- GeSe4Zn2 [I-42m, no. 121]: Boltzmann equation in r²SCAN wave-like tunneling fraction of the lattice thermal conductivity at room temperature from the Boltzmann transport equation with r2SCAN 1.14 %, ratio of κL in the most conductive direction to that in the least conductive at room temperature (Boltzmann transport, r²SCAN) 1.63, lattice thermal conductivity along the least conductive direction at room temperature (BTE, r2SCAN) 5.64 W/m-K, mean relative phonon linewidth at room temperature (BTE, r2SCAN) 0.95 %, average κL (r2SCAN, 300 K) 6.83 W/m-K
- orthorhombic LaScO3 [Pnma]: HSE06 ε_inf 4.30, lowest optical phonon frequency at Γ 93 cm-1, wavenumber of the highest vibrational mode at the Brillouin zone center with TO–LO splitting 673 cm-1
- In2Te2S [Cc]: r2SCAN calculated band-gap energy 1.60 eV
- As3Nb4 [Cmcm, no. 63]: r²SCAN+rVV10, from the Fermi surface average plasma frequency 2.48 eV
- Ta3W4 [I4/mmm], (107) surface: r2SCAN work function φ 4.84 eV
- KSrVO4 [Pnma]: HSE06 calculated smallest direct band-gap energy Eg,dir 5.52 eV, calculated Eg^SOC 5.52 eV
- In2Mg5 [Ibam, no. 72]: phonons alone in r²SCAN, at 300 K mean free path of conduction electrons at room temperature with the r2SCAN meta-GGA 10.9 nm
- perovskite NaSbO3 [Pnma]: AMSET (on r²SCAN's bands) photodiode electron mobility μn 65.1 cm²/(V s), hole mobility in the photodiode 2.8 cm²/(V s)
- Ir3LiPu4 [I4/mcm, no. 140]: r²SCAN, with independent particles film extinction coefficient at 193 nm 2.26, refractive index n of the film at 193 nm 1.16
- Heusler FeRu2Sn: r2SCAN K0 219 GPa
- Ca2VO3 [C2/m], temperature: 300: Boltzmann equation in r²SCAN+U (remark: without scattering by spins) isotropically averaged lattice contribution to the thermal conductivity at room temperature (DFT+U, r2SCAN functional) 20.76 W/m-K, r2SCAN+U BTE phonon thermal conductivity κph in the direction of poorest heat conduction at room temperature 19.73 W/m-K, lattice thermal conductivity anisotropy κ_max/κ_min at room temperature (r2SCAN+U, BTE) 1.13
- Cd5STe4 [R3m, no. 160]: r²SCAN+rVV10 crystal density 5.62 g/cm3, decomposition energy (negative if stable) 32 meV atom⁻¹, E_coh per atom 2.50 eV per atom
- Sr2BeO3 [C2/c], temperature: 300: Boltzmann equation in r²SCAN average κL (r2SCAN, 300 K) 2.62 W/m-K, lattice thermal conductivity along the least conductive direction at room temperature (BTE, r2SCAN) 2.17 W/m-K, ratio of κL in the most conductive direction to that in the least conductive at room temperature (Boltzmann transport, r²SCAN) 1.58, mean relative phonon linewidth at room temperature (BTE, r2SCAN) 4.62 %, wave-like tunneling fraction of the lattice thermal conductivity at room temperature from the Boltzmann transport equation with r2SCAN 12.43 %
- Ba5Mg4Zn4 [I4/m, no. 87]: r2SCAN magnetic moment per atom 0.00 μ_B/atom
- diamond cubic Si [Fd-3m, no. 227]: r2SCAN crystal density 2.31 g/cm3, decomposition energy (negative if stable) 0 meV atom⁻¹, E_coh per atom 4.67 eV per atom [experiment: density 2.33 g/cm³ (diamond type), cohesive energy 4.66 eV per atom (diamond, 0 K)]
- CrNi2Se4 [Imma, no. 74]: r2SCAN K0 73 GPa
- HgMgS2 [P-4m2, no. 115], temperature: 300, mass of: Hg, mass: 69.7: Boltzmann equation in r²SCAN+rVV10, with Hg's mass set to 69.7 wave-like tunneling fraction of the lattice thermal conductivity at room temperature from the Boltzmann transport equation in r2SCAN with the mass of one element altered 5.42 %, relative weight of four-phonon processes in the scattering of heat-conducting phonons at room temperature after changing the mass of one atomic species (r2SCAN Boltzmann transport) 35.8 %, mean free path Λ50 at which the normalized cumulative κ_lat reaches 0.5 (r²SCAN BTE, one element's mass modified, T = 300 K) 9.4 nm, r2SCAN phonon thermal conductivity in the a direction at room temperature from Boltzmann transport theory with one element's mass artificially altered 3.21 W/m-K, b-axis lattice thermal conductivity at room temperature (BTE, r2SCAN) with the atomic mass of one element changed 3.21 W/m-K, c-axis lattice thermal conductivity at room temperature from the Boltzmann transport equation in r2SCAN with the atomic mass of one element altered 1.91 W/m-K
- Mg2Pd2Ga [C2/c]: r2SCAN crystal density 6.40 g/cm3, decomposition energy (negative if stable) 40 meV atom⁻¹, E_coh per atom 3.50 eV per atom, DOS(EF) 0.31 per eV per atom
- skutterudite Ge3Rh2S3: HSE06, with r²SCAN's spin-orbit correction calculated photodiode band gap 1.13 eV
- GdNi7O12 [Im-3, no. 204]: r2SCAN cell volume per atom 9.2 Å3/atom
- N6WZr3 [Ia-3, no. 206]: r²SCAN+rVV10 crystal density 7.25 g/cm3, decomposition energy (negative if stable) 28 meV atom⁻¹, E_coh per atom 6.96 eV per atom
- In3MgSc4 [I4/mmm, no. 139]: r²SCAN+rVV10 largest local moment 0.33 Bohr magnetons, μ0M 0.00 T, magnitude of the spin polarization at the Fermi level 0.00 %
- Na3Mn4Te6 [C2/m]: r2SCAN crystal density 4.44 g/cm3, decomposition energy (negative if stable) 42 meV atom⁻¹, E_coh per atom 3.04 eV per atom, DOS(EF) 0.30 per eV per atom [experiment: density 3.952 g/cm³ (single crystal, X-ray density, single-crystal X-ray diffraction)]
- Ga2Ni2Si [P-3m1, no. 164]: r2SCAN magnetic moment per atom 0.00 μ_B/atom
- Fe4Al3Si [P4/mmm]: r2SCAN magnetic moment per atom 0.00 μ_B/atom
- Cu2La2Sn [Cmmm, no. 65]: r2SCAN ΔEf -0.47 eV per atom
- NbW5 [Cmmm, no. 65], (133) surface: r²SCAN+rVV10 work function φ 4.26 eV
- GeSbTe3 [R3m, no. 160]: Ziman's formula (on r²SCAN's electron-phonon coupling, with PBEsol's spin-orbit correction) temperature coefficient of the phonon-limited resistivity at room temperature (r2SCAN, with any spin-orbit correction) 0.341 % per K
- Lu2TeO6 [P42/mnm]: HSE06 calculated smallest direct band-gap energy Eg,dir 4.70 eV, crystal density 8.10 g/cm3, decomposition energy (negative if stable) 52 meV atom⁻¹
- CuNb2Te4 [Pm, no. 6]: r²SCAN+rVV10 magnetic moment per atom 0.00 μ_B/atom
- GaGeHSr [P3m1, no. 156]: r²SCAN+rVV10 cell volume per atom 18.9 Å3/atom
- CN3Ti4 [R-3m, no. 166]: r2SCAN K0 288 GPa